Task: estimate the HSE06 result for Zn on Ga's site in β-Ga2O3 in C2/m (charge 0, spin 1/2, on the Ga site with 4 O at a mean 1.84 Å, about Cs symmetry, nucleus: Ga with 6 O at 1.88 to 2.10 Å, 4.35 Å from the atom with the most spin, mean of 2 alike).
Answer: spin density integrated over the atom's Voronoi cell 0.000 electrons

Task: estimate the r2SCAN+rVV10 result for wurtzite-type Al0.75Sc0.25N with yttrium substituted on 16.7% of the cation sites (fully relaxed, single Al28Sc12Y8N48 SQS, single domain) (remark: not checked against measurements).
Answer: elastic constant C11 263 GPa, elastic constant C12 145 GPa, elastic constant C13 129 GPa, elastic constant C33 194 GPa and elastic constant C44 90 GPa

Task: estimate the scalar-relativistic r2SCAN result for the Ni + In system (two neutral atoms in free space) (putative electronic ground state).
Answer: excitation energy from the lowest to the next electron configuration found at 0.8 Å 0.70 eV, excitation energy from the lowest to the next electron configuration found at 1.1 Å 0.30 eV, excitation energy from the lowest to the next electron configuration found at 1.2 Å 0.57 eV, excitation energy from the lowest to the next electron configuration found at 1.3 Å 0.12 eV, excitation energy from the lowest to the next electron configuration found at 1.4 Å 0.39 eV and excitation energy from the lowest to the next electron configuration found at 1.5 Å 0.78 eV

Q: What does PBE0-D3(BJ) give for gaseous MoH4?
A: The coordination bond length Mo-H, central atom to ligand is 1.687 Å, the IAO partial charge of the central Mo atom is 0.79 e and the net Bader charge on the Mo center is 1.44 e.

Task: estimate the r²SCAN result for the Si vacancy on the Si-terminated C40-TaSi2(10-10) surface (surface atoms displaced to the lowest-energy structure found in the as-cut cell) (remark: not checked against measurements; a lower form of the defect may exist; this form of the face wouldn't be stable in equilibrium).
Answer: Vineyard prefactor for hopping across [010] 160 THz and size of the imaginary frequency along the reaction coordinate at the transition state, jump across [010] 4.5 THz

Task: estimate the r2SCAN + T-matrix and Boltzmann transport result for the point defect Al_{Si} in β-N4Si3 in P63/m (direction-averaged, defect charge -1, carrier-phonon scattering not included) (remark: this method missed its lab check on dopants that give free carriers; the defect's scattering is probably a little low; this method makes the pure crystal's conductivity far too high).
Answer: lattice thermal conductivity at 300 K for a defect concentration of 1 × 10¹⁷ cm⁻³ 205 W/m·K, phonon thermal conductivity at 300 K and a defect density of 1 × 10¹⁸ cm⁻³ 204 W/m·K, lattice thermal conductivity at 300 K for a defect concentration of 1 × 10¹⁹ cm⁻³ 199 W/m·K, lattice thermal conductivity at 300 K for a defect concentration of 1 × 10²⁰ cm⁻³ 164 W/m·K and lattice thermal conductivity (LTC) with 1 × 10^21 defects/cm^3 at T = 300 K 90.6 W/m·K

Task: estimate the r2SCAN+rVV10 result for a Si dangling bond (backed by two Si and one O) near the interface of SiO2 on Si(001) (1.2 Å into the Si from interface 1, total charge 0, reaction: Si• + NH3 → Si-NH2 + H) (remark: one path at one site in one model; the released atom ends up bonded, not free; an end point may not be fully relaxed; the path dips below its end; not checked against measurements).
Answer: energy of reaction (final minus initial state) -0.22 eV

Q: What does ωB97M-V//ωB97X-D3(BJ) give for gas-phase dissociative attachment (e + CoCl(OH) → OH + CoCl⁻) (remark: not checked against measurements)?
A: The minimum energy thermochemically required for the reaction at 0 K is 2.68 eV.

Task: estimate the scalar-relativistic r2SCAN result for the O + As system (two neutral atoms in free space) (putative electronic ground state).
Answer: E(HOMO) at a distance of 0.45 Å -3.57 eV, E(HOMO) at a distance of 0.5 Å -3.58 eV, E(HOMO) at a distance of 0.6 Å -2.61 eV, E(HOMO) at a distance of 0.7 Å -3.67 eV, E(HOMO) at a distance of 0.8 Å -3.25 eV and E(HOMO) at a distance of 0.9 Å -3.02 eV

Task: estimate the r²SCAN result for AlN:In (8.33 cat%), layered hexagonal structure with the layers fixed flat (Al44In4N48 SQS supercell, one configuration, coherent with wurtzite (0001) at -2% biaxial strain) (remark: not checked against measurements).
Answer: a lattice parameter 3.079 Å and unit-cell dimension along the c axis 4.706 Å

Task: estimate the optB88-vdW//rev-vdW-DF2 result for the Br adatom on Si-terminated C54-TiSi2(111) with 18.4 preadsorbed Si atoms per nm² (supercell area of 1.36 nm²) (remark: the same calculation in rev-vdW-DF2 missed its lab check on clean surfaces; the surface itself rearranges; the layer rearranges into a lower form than its reference; an adsorbed state may be short-lived; the layer is metastable).
Answer: adsorption energy E_ads (negative = bound) -3.83 eV and shift in adsorption energy vs. the clean surface (positive if weaker) -0.98 eV

Q: What does RPBE give for the hcp Ru(0001) / Lu-terminated C15 Al2Lu(111) junction (from bottom to top, 4:1 cell coincidence, strain no more than 0.4%, close-packed rows aligned) (remark: the same calculation in r2SCAN missed its lab check; an idealized interface)?
A: The interfacial work of adhesion, Al2Lu overlayer on Ru is 3.60 J/m².

Task: estimate the ωB97M-V without VV10//ωB97X-D3(BJ) result for gaseous HfBr3 (name: hafnium tribromide).
Answer: dipole moment 0.00 D

Q: What does PBEsol + non-self-consistent spin-orbit coupling on rescaled r2SCAN geometries give for a freestanding 2.99-nm-thick (0001)-oriented thin film of hexagonal Ru in P63/mmc (14-monolayer film, J ∥ [1-100], 300 K) (remark: not checked against measurements)?
A: The Sharvin conductance per unit width with EF shifted by -0.2 eV is 55.5 G₀/nm, the Sharvin conductance per unit width with EF shifted by -0.1 eV is 55.2 G₀/nm, the Sharvin conductance per unit width with EF shifted by +0.1 eV is 57.2 G₀/nm and the Sharvin conductance per unit width with EF shifted by +0.2 eV is 57.4 G₀/nm.

Q: What does HSE06 give for oxygen interstitial in low-density a-InGaZnO4 with a density of 5.24 g cm⁻³ (at a site where it rests at charge 0 as a peroxide ion, with O bonded to Zn at 1.96 Å, Zn at 2.10 Å, In at 2.23 Å, and O bonded to Zn at 2.01 Å, In at 2.32 Å) (remark: a learned potential made the glass; not checked against measurements, and a related check on crystals missed; one site in one model)?
A: The (0/-2) CTL above the VBM is 1.70 eV.

Q: What does RPBE//rev-vdW-DF2 give for the elementary step CF2C(O)CC(CF3)O* + * → CF3C(O)CC(CF)O* + F* on θ-CuAl2(001) with Al termination (remark: the surface itself rearranges)?
A: The forward barrier Ea,fwd, referenced to the adsorbed reactant is 0.38 eV.